double half-Heusler Ti2Ni2InSb by r2SCAN+SOC (remark: The undoped crystal's own electrons and holes change the coefficient by 10 μV/K or more up to 10¹⁹ per cm³ at 600 K and up to 10²⁰ at 900 K, and the second set's often at heavier doping and lower temperature too. Those values, of which some even have their sign reversed, hang on the gap, and on giving electrons and holes the same relaxation time. HSE06 gives these bands a gap of 0.60 eV) -> intrinsic carrier conc. (T = 300 K) 4.9e+15 per cm³, intrinsic carrier conc. (T = 600 K) 2.6e+18 per cm³, intrinsic carrier conc. (T = 900 K) 2.8e+19 per cm³
WMoS4 (P-6m2) by r2SCAN+SOC (remark: The undoped crystal's own electrons and holes change the coefficient by 10 μV/K or more up to 10¹⁸ per cm³ at 900 K, and the second set's often at heavier doping and lower temperature too. Those values hang on the gap, and on giving electrons and holes the same relaxation time. r2SCAN usually makes a gap too narrow. HSE06 gives these bands a gap of 1.34 eV) -> intrinsic carrier conc. (T = 600 K) 8.1e+15 per cm³, intrinsic carrier conc. (T = 900 K) 3.7e+17 per cm³
1T-titanium(IV) sulfide (P-3m1, no. 164) by r2SCAN+SOC (remark: The undoped crystal's own electrons and holes change the coefficient by 10 μV/K or more up to 10¹⁹ per cm³ at 300 K, up to 10²⁰ at 600 K and up to 10²⁰ at 900 K, and the second set's often at heavier doping and lower temperature too. Those values hang on the gap, and on giving electrons and holes the same relaxation time. r2SCAN usually makes a gap too narrow. HSE06 gives these bands a gap of 0.57 eV) -> intrinsic carrier conc. (T = 300 K) 2.9e+18 per cm³, intrinsic carrier conc. (T = 600 K) 3.2e+19 per cm³, intrinsic carrier conc. (T = 900 K) 1e+20 per cm³
MoAlB MAB phase (Cmcm, no. 63) by HSE06+SOC -> intrinsic carrier conc. (T = 300 K) 1.4e+21 per cm³, intrinsic carrier conc. (T = 600 K) 1.4e+21 per cm³, intrinsic carrier conc. (T = 900 K) 1.5e+21 per cm³
ordered GaAs0.875P0.125 (F-43m, no. 216) by r2SCAN+SOC -> intrinsic carrier conc. (T = 600 K) 4.6e+14 per cm³, intrinsic carrier conc. (T = 900 K) 3.1e+16 per cm³
Al1 S1 Si1 (R-3m, no. 166) by HSE06+SOC -> intrinsic carrier conc. (T = 900 K) 1.5e+16 per cm³
WTe2 (P-6m2) by r2SCAN+SOC (remark: The undoped crystal's own electrons and holes change the coefficient by 10 μV/K or more up to 10¹⁹ per cm³ at 900 K, and the second set's often at heavier doping and lower temperature too. Those values hang on the gap, and on giving electrons and holes the same relaxation time. r2SCAN usually makes a gap too narrow) -> intrinsic carrier conc. (T = 600 K) 6e+16 per cm³, intrinsic carrier conc. (T = 900 K) 1.6e+18 per cm³
AgScCr2O8·2H2O (P-1, no. 2) by r2SCAN+SOC (remark: The undoped crystal's own electrons and holes change the coefficient by 10 μV/K or more up to 10¹⁸ per cm³ at 900 K, and the second set's often at heavier doping and lower temperature too. Those values hang on the gap, and on giving electrons and holes the same relaxation time. r2SCAN usually makes a gap too narrow. HSE06 gives these bands a gap of 2.81 eV; The holes are so heavy that they may hop rather than move in bands, which the calculation assumes) -> intrinsic carrier conc. (T = 900 K) 6.8e+16 per cm³